DFT results

Calculations on ilmenite-type VCuO3 in R-3 with r2SCAN yield a net moment of 0.00 μB per atom.
Calculations on monoclinic NbSe2Cl2 in C2/m with r2SCAN+rVV10 yield a computed least direct gap of 0.92 eV.
Calculations on CaPt2ZnH in P4/mmm with r2SCAN yield a density of 11.43 g/cm³, a cohesive energy of 4.13 eV/atom and a states at Fermi level of 0.239 per eV per atom.
With r2SCAN, we obtain for trigonal Be2Ni3Si4 in P-3m1 an energy of formation of -0.33 eV per atom.